First-principles data

Rh₇Ni₃ in P1̄
functional: r2SCAN meta-GGA
Ni 3d electron count per atom (filled states): 8.7
Ni 3d-band center vs. E_F (occupied states): -2.15 eV
Rh 4d electron count per atom (filled states): 8.2
Rh 4d-band center vs. E_F (occupied states): -3.09 eV

Rh5In2As in Pbam
functional: r2SCAN meta-GGA
Rh 4d electron count per atom (filled states): 8.4
Rh 4d-band center vs. E_F (occupied states): -2.37 eV
In 5s electron count per atom (filled states): 1.0
In 5s-band center vs. E_F (occupied states): -6.72 eV
In 5p electron count per atom (filled states): 2.0
In 5p-band center vs. E_F (occupied states): -3.86 eV

Ca8Bi5I in I-4
functional: r2SCAN+rVV10
Bi 6s electron count per atom (filled states): 1.8
normalized first moment of the occupied Bi 6s projected density of states about the VBM: -10.22 eV
Bi 6p electron count per atom (filled states): 4.9
normalized first moment of the occupied Bi 6p projected density of states about the VBM: -1.65 eV
I 5p electron count per atom (filled states): 5.7
normalized first moment of the occupied I 5p projected density of states about the VBM: -5.01 eV

In₂MgS₄ in P4₁22
functional: r2SCAN meta-GGA
In 5s electron count per atom (filled states): 0.9
normalized first moment of the occupied In 5s projected density of states about the VBM: -5.99 eV
In 5p electron count per atom (filled states): 1.5
S 3p electron count per atom (filled states): 4.9
normalized first moment of the occupied S 3p projected density of states about the VBM: -1.88 eV

ZnNi₄Ca in F4̄3m
functional: r2SCAN meta-GGA
Ni 3d electron count per atom (filled states): 9.0
Ni 3d-band center vs. E_F (occupied states): -1.76 eV
Zn 3d electron count per atom (filled states): 10
Zn 3d-band center vs. E_F (occupied states): -7.20 eV

Co₂GeO₃ in P1̄
functional: r2SCAN+U
Co 3d electron count per atom (filled states): 7.2
normalized first moment of the occupied Co 3d projected density of states about the VBM: -3.76 eV
Ge 4s electron count per atom (filled states): 1.3
normalized first moment of the occupied Ge 4s projected density of states about the VBM: -5.87 eV
Ge 4p electron count per atom (filled states): 1.4
normalized first moment of the occupied Ge 4p projected density of states about the VBM: -4.12 eV

SnZnBa₂N in P2₁/m
functional: r2SCAN+rVV10
Ba 5p electron count per atom (filled states): 6.0
Ba 5p-band center vs. E_F (occupied states): -13.02 eV
Zn 3d electron count per atom (filled states): 9.9
Zn 3d-band center vs. E_F (occupied states): -6.97 eV
Sn 5s electron count per atom (filled states): 1.7
Sn 5s-band center vs. E_F (occupied states): -6.65 eV

PtZr₅Sb₃ in P6₃/mcm
functional: r2SCAN meta-GGA
Zr 4d electron count per atom (filled states): 3.2
Zr 4d-band center vs. E_F (occupied states): -2.15 eV
Pt 5d electron count per atom (filled states): 8.9
Pt 5d-band center vs. E_F (occupied states): -3.90 eV
Sb 5s electron count per atom (filled states): 1.5
Sb 5s-band center vs. E_F (occupied states): -10.25 eV

BiZnTi₄ in Cmmm
functional: r2SCAN meta-GGA
Ti 3d electron count per atom (filled states): 3.0
Ti 3d-band center vs. E_F (occupied states): -1.30 eV
Zn 3d electron count per atom (filled states): 9.9
Zn 3d-band center vs. E_F (occupied states): -7.22 eV
Bi 6s electron count per atom (filled states): 1.6
Bi 6s-band center vs. E_F (occupied states): -12.21 eV

SnGaPd₄Mn₂ in R3̄m
functional: r2SCAN meta-GGA
Mn 3d electron count per atom (filled states): 5.4
Mn 3d-band center vs. E_F (occupied states): -3.38 eV
Pd 4d electron count per atom (filled states): 9.4
Pd 4d-band center vs. E_F (occupied states): -3.53 eV
Ga 4s electron count per atom (filled states): 1.2
Ga 4s-band center vs. E_F (occupied states): -7.26 eV

Sn₅Ga₃F₁₉ in I4cm
functional: r2SCAN meta-GGA
Ga 4s electron count per atom (filled states): 0.4
normalized first moment of the occupied Ga 4s projected density of states about the VBM: -7.49 eV
Ga 4p electron count per atom (filled states): 0.6
normalized first moment of the occupied Ga 4p projected density of states about the VBM: -5.36 eV
Sn 5s electron count per atom (filled states): 1.8
normalized first moment of the occupied Sn 5s projected density of states about the VBM: -3.08 eV

La₄SrSb₅ in Immm
functional: r2SCAN+rVV10
La 5d electron count per atom (filled states): 2.0
La 4f electron count per atom (filled states): 0.1
La 4f-band center vs. E_F (occupied states): -0.70 eV
Sb 5s electron count per atom (filled states): 1.6
Sb 5s-band center vs. E_F (occupied states): -7.98 eV
Sb 5p electron count per atom (filled states): 4.0

Ca2Zn4Ga3Ge in P-4m2
functional: r2SCAN meta-GGA
Ge 4s electron count per atom (filled states): 1.6
Ge 4s-band center vs. E_F (occupied states): -8.45 eV
Ge 4p electron count per atom (filled states): 3.4
Ge 4p-band center vs. E_F (occupied states): -3.32 eV

monoclinic NaN₃
functional: r2SCAN meta-GGA
N 2p electron count per atom (filled states): 3.3
normalized first moment of the occupied N 2p projected density of states about the VBM: -4.21 eV

La3Pd7Ga2 in I4/mmm
functional: r2SCAN meta-GGA
Ga 4s electron count per atom (filled states): 1.2
Ga 4s-band center vs. E_F (occupied states): -6.95 eV
Ga 4p electron count per atom (filled states): 2.1
Ga 4p-band center vs. E_F (occupied states): -2.87 eV

Al₂Ag in P3m1
functional: r2SCAN meta-GGA
Ag 4d electron count per atom (filled states): 9.7
Ag 4d-band center vs. E_F (occupied states): -5.75 eV
Al 3p electron count per atom (filled states): 2.2
Al 3p-band center vs. E_F (occupied states): -4.35 eV

ScYLa₄ in Cmmm
functional: r2SCAN meta-GGA
La 5d electron count per atom (filled states): 2.4
La 5d-band center vs. E_F (occupied states): -0.95 eV
La 4f electron count per atom (filled states): 0.1
La 4f-band center vs. E_F (occupied states): -0.61 eV
Y 4d electron count per atom (filled states): 1.9
Y 4d-band center vs. E_F (occupied states): -0.88 eV

AuRh₃Y₂ in R3̄m
functional: r2SCAN meta-GGA
Y 4d electron count per atom (filled states): 2.0
Y 4d-band center vs. E_F (occupied states): -2.62 eV
Rh 4d electron count per atom (filled states): 8.4
Rh 4d-band center vs. E_F (occupied states): -2.43 eV
Au 5d electron count per atom (filled states): 9.5
Au 5d-band center vs. E_F (occupied states): -5.54 eV

Ga₆V₆Hf in Immm
functional: r2SCAN meta-GGA
Hf 5d electron count per atom (filled states): 3.1
Hf 5d-band center vs. E_F (occupied states): -2.05 eV
V 3d electron count per atom (filled states): 3.9
V 3d-band center vs. E_F (occupied states): -1.47 eV
Ga 4s electron count per atom (filled states): 1.2
Ga 4s-band center vs. E_F (occupied states): -6.40 eV

Ca₅Sr₃Ba₂ in C2/c
functional: r2SCAN meta-GGA
Ba 5p electron count per atom (filled states): 6.0
Ba 5p-band center vs. E_F (occupied states): -14.64 eV

Sn₂In₂Ba in I4/mmm
functional: r2SCAN meta-GGA
Ba 5p electron count per atom (filled states): 6.0
Ba 5p-band center vs. E_F (occupied states): -14.49 eV
In 5s electron count per atom (filled states): 1.3
In 5s-band center vs. E_F (occupied states): -5.46 eV
In 5p electron count per atom (filled states): 2.1
In 5p-band center vs. E_F (occupied states): -3.35 eV

Zn₂CdMgTe₄ in I4̄2m
functional: r2SCAN+rVV10
Cd 4d electron count per atom (filled states): 10
normalized first moment of the occupied Cd 4d projected density of states about the VBM: -8.22 eV
Zn 3d electron count per atom (filled states): 10
normalized first moment of the occupied Zn 3d projected density of states about the VBM: -6.68 eV
Te 5s electron count per atom (filled states): 1.9
normalized first moment of the occupied Te 5s projected density of states about the VBM: -10.80 eV

Cr₃O₄ in I4₁/amd
functional: r2SCAN+U
Cr 3d electron count per atom (filled states): 4.2
normalized first moment of the occupied Cr 3d projected density of states about the VBM: -2.88 eV
O 2p electron count per atom (filled states): 5.0
normalized first moment of the occupied O 2p projected density of states about the VBM: -5.08 eV

AlIn₂LaS₆ in C2/c
functional: r2SCAN+rVV10
Al 3p electron count per atom (filled states): 1.6
S 3p electron count per atom (filled states): 4.7
normalized first moment of the occupied S 3p projected density of states about the VBM: -2.07 eV